Relaxed structures from a DFT study of HfSi2 (Cmcm); C49 structure, axes c < a < b, in shear on (010) along [001]

They can include metastable forms, forms that only their symmetry keeps from distorting, and reference structures, such as a clean host or a free molecule. Many lattices were held, and may come from another functional.

The crystal (HfSi2), relaxed in r2SCAN with its shear strain held at 1.4% and its other strains free:
{"group": "C2/m", "cell": {"a": 14.6, "b": 3.656, "c": 3.642, "beta": 90.8}, "sites": [["Hf", "4i", 0.1058, 0, 0.7488], ["Si", "4i", 0.053, 0.5, 0.2502], ["Si", "4i", 0.2498, 0.5, 0.7492]]}

The crystal (HfSi2), relaxed in r2SCAN with its shear strain held at 3.5% and its other strains free:
{"group": "C2/m", "cell": {"a": 14.62, "b": 3.656, "c": 3.644, "beta": 92.0}, "sites": [["Hf", "4i", 0.1058, 0, 0.2471], ["Si", "4i", 0.053, 0.5, 0.7505], ["Si", "4i", 0.2497, 0.5, 0.2479]]}

The crystal (HfSi2), relaxed in r2SCAN with its shear strain held at 7% and its other strains free:
{"group": "C2/m", "cell": {"a": 14.695, "b": 3.655, "c": 3.65, "beta": 93.99}, "sites": [["Hf", "4i", 0.1058, 0, 0.7454], ["Si", "4i", 0.0529, 0.5, 0.2515], ["Si", "4i", 0.2495, 0.5, 0.746]]}

The crystal (HfSi2), relaxed in r2SCAN with its shear strain held at 10.5% and its other strains free:
{"group": "C2/m", "cell": {"a": 14.814, "b": 3.654, "c": 3.659, "beta": 95.94}, "sites": [["Hf", "4i", 0.1057, 0, 0.745], ["Si", "4i", 0.0527, 0.5, 0.2529], ["Si", "4i", 0.2492, 0.5, 0.7442]]}

The crystal (HfSi2), relaxed in r2SCAN with its shear strain held at 14% and its other strains free:
{"group": "C2/m", "cell": {"a": 14.99, "b": 3.649, "c": 3.67, "beta": 97.84}, "sites": [["Hf", "4i", 0.1052, 0, 0.748], ["Si", "4i", 0.0525, 0.5, 0.2551], ["Si", "4i", 0.2483, 0.5, 0.7445]]}

The crystal (HfSi2), relaxed in r2SCAN with its shear strain held at 21% and its other strains free:
{"group": "C2/m", "cell": {"a": 15.481, "b": 3.627, "c": 3.689, "beta": 101.42}, "sites": [["Hf", "4i", 0.1016, 0, 0.7774], ["Si", "4i", 0.0523, 0.5, 0.2676], ["Si", "4i", 0.2427, 0.5, 0.7594]]}

The crystal (HfSi2), relaxed in r2SCAN with its shear strain held at 19.25% and its other strains free:
{"group": "C2/m", "cell": {"a": 15.322, "b": 3.632, "c": 3.691, "beta": 100.57}, "sites": [["Hf", "4i", 0.1026, 0, 0.7665], ["Si", "4i", 0.0524, 0.5, 0.2627], ["Si", "4i", 0.2449, 0.5, 0.7548]]}

The crystal (HfSi2), relaxed in r2SCAN with its shear strain held at 17.5% and its other strains free:
{"group": "C2/m", "cell": {"a": 15.196, "b": 3.638, "c": 3.685, "beta": 99.68}, "sites": [["Hf", "4i", 0.1036, 0, 0.7586], ["Si", "4i", 0.0524, 0.5, 0.2595], ["Si", "4i", 0.2464, 0.5, 0.7503]]}

The crystal (HfSi2), relaxed in PBEsol with its shear strain held at 1.4% and its other strains free:
{"group": "C2/m", "cell": {"a": 14.376, "b": 3.654, "c": 3.639, "beta": 90.8}, "sites": [["Hf", "4i", 0.1048, 0, 0.7491], ["Si", "4i", 0.0551, 0.5, 0.2501], ["Si", "4i", 0.2498, 0.5, 0.7491]]}

The crystal (HfSi2), relaxed in PBEsol with its shear strain held at 3.5% and its other strains free:
{"group": "C2/m", "cell": {"a": 14.399, "b": 3.653, "c": 3.641, "beta": 92.0}, "sites": [["Hf", "4i", 0.1048, 0, 0.7478], ["Si", "4i", 0.0551, 0.5, 0.2503], ["Si", "4i", 0.2497, 0.5, 0.7477]]}

The crystal (HfSi2), relaxed in PBEsol with its shear strain held at 7% and its other strains free:
{"group": "C2/m", "cell": {"a": 14.474, "b": 3.651, "c": 3.646, "beta": 93.99}, "sites": [["Hf", "4i", 0.1048, 0, 0.7465], ["Si", "4i", 0.055, 0.5, 0.2509], ["Si", "4i", 0.2495, 0.5, 0.7456]]}

The crystal (HfSi2), relaxed in PBEsol with its shear strain held at 10.5% and its other strains free:
{"group": "C2/m", "cell": {"a": 14.582, "b": 3.648, "c": 3.657, "beta": 95.94}, "sites": [["Hf", "4i", 0.1046, 0, 0.7469], ["Si", "4i", 0.055, 0.5, 0.2521], ["Si", "4i", 0.2491, 0.5, 0.7436]]}

The crystal (HfSi2), relaxed in PBEsol with its shear strain held at 14% and its other strains free:
{"group": "C2/m", "cell": {"a": 14.715, "b": 3.64, "c": 3.676, "beta": 97.86}, "sites": [["Hf", "4i", 0.1036, 0, 0.751], ["Si", "4i", 0.0551, 0.5, 0.2539], ["Si", "4i", 0.2483, 0.5, 0.744]]}

The crystal (HfSi2), relaxed in PBEsol with its shear strain held at 17.5% and its other strains free:
{"group": "C2/m", "cell": {"a": 14.897, "b": 3.63, "c": 3.693, "beta": 99.72}, "sites": [["Hf", "4i", 0.1022, 0, 0.7598], ["Si", "4i", 0.0555, 0.5, 0.2574], ["Si", "4i", 0.2466, 0.5, 0.7473]]}

The crystal (HfSi2), relaxed in PBEsol with its shear strain held at 21% and its other strains free:
{"group": "C2/m", "cell": {"a": 15.223, "b": 3.62, "c": 3.685, "beta": 101.43}, "sites": [["Hf", "4i", 0.1007, 0, 0.7774], ["Si", "4i", 0.055, 0.5, 0.2661], ["Si", "4i", 0.2426, 0.5, 0.7555]]}

The crystal (HfSi2), relaxed in PBEsol with its shear strain held at 20.12% and its other strains free:
{"group": "C2/m", "cell": {"a": 15.142, "b": 3.623, "c": 3.686, "beta": 101.01}, "sites": [["Hf", "4i", 0.1012, 0, 0.7717], ["Si", "4i", 0.055, 0.5, 0.2635], ["Si", "4i", 0.2438, 0.5, 0.753]]}

The crystal (HfSi2), relaxed in PBEsol with its shear strain held at 19.25% and its other strains free:
{"group": "C2/m", "cell": {"a": 15.056, "b": 3.625, "c": 3.69, "beta": 100.59}, "sites": [["Hf", "4i", 0.1015, 0, 0.7676], ["Si", "4i", 0.055, 0.5, 0.2615], ["Si", "4i", 0.2448, 0.5, 0.7509]]}

The crystal (HfSi2), relaxed in RPBE with its shear strain held at 1.4% and its other strains free:
{"group": "C2/m", "cell": {"a": 14.722, "b": 3.704, "c": 3.676, "beta": 90.8}, "sites": [["Hf", "4i", 0.1058, 0, 0.7487], ["Si", "4i", 0.0538, 0.5, 0.2499], ["Si", "4i", 0.2497, 0.5, 0.7491]]}

The crystal (HfSi2), relaxed in RPBE with its shear strain held at 3.5% and its other strains free:
{"group": "C2/m", "cell": {"a": 14.741, "b": 3.703, "c": 3.679, "beta": 92.0}, "sites": [["Hf", "4i", 0.1058, 0, 0.747], ["Si", "4i", 0.0538, 0.5, 0.25], ["Si", "4i", 0.2496, 0.5, 0.7476]]}

The crystal (HfSi2), relaxed in RPBE with its shear strain held at 7% and its other strains free:
{"group": "C2/m", "cell": {"a": 14.813, "b": 3.701, "c": 3.687, "beta": 93.99}, "sites": [["Hf", "4i", 0.1057, 0, 0.7454], ["Si", "4i", 0.0537, 0.5, 0.2505], ["Si", "4i", 0.2495, 0.5, 0.7454]]}

The crystal (HfSi2), relaxed in RPBE with its shear strain held at 10.5% and its other strains free:
{"group": "C2/m", "cell": {"a": 14.931, "b": 3.698, "c": 3.697, "beta": 95.94}, "sites": [["Hf", "4i", 0.1056, 0, 0.7456], ["Si", "4i", 0.0537, 0.5, 0.2518], ["Si", "4i", 0.2491, 0.5, 0.7433]]}

The crystal (HfSi2), relaxed in RPBE with its shear strain held at 14% and its other strains free:
{"group": "C2/m", "cell": {"a": 15.09, "b": 3.69, "c": 3.713, "beta": 97.85}, "sites": [["Hf", "4i", 0.1048, 0, 0.7495], ["Si", "4i", 0.0536, 0.5, 0.2538], ["Si", "4i", 0.2483, 0.5, 0.7438]]}

The crystal (HfSi2), relaxed in RPBE with its shear strain held at 21% and its other strains free:
{"group": "C2/m", "cell": {"a": 15.596, "b": 3.669, "c": 3.727, "beta": 101.43}, "sites": [["Hf", "4i", 0.1015, 0, 0.7774], ["Si", "4i", 0.0538, 0.5, 0.2658], ["Si", "4i", 0.2429, 0.5, 0.7569]]}

The crystal (HfSi2), relaxed in RPBE with its shear strain held at 19.25% and its other strains free:
{"group": "C2/m", "cell": {"a": 15.425, "b": 3.675, "c": 3.731, "beta": 100.59}, "sites": [["Hf", "4i", 0.1024, 0, 0.7669], ["Si", "4i", 0.0539, 0.5, 0.261], ["Si", "4i", 0.245, 0.5, 0.7523]]}

The crystal (HfSi2), relaxed in RPBE with its shear strain held at 17.5% and its other strains free:
{"group": "C2/m", "cell": {"a": 15.292, "b": 3.68, "c": 3.728, "beta": 99.7}, "sites": [["Hf", "4i", 0.1033, 0, 0.7597], ["Si", "4i", 0.0537, 0.5, 0.258], ["Si", "4i", 0.2465, 0.5, 0.7486]]}
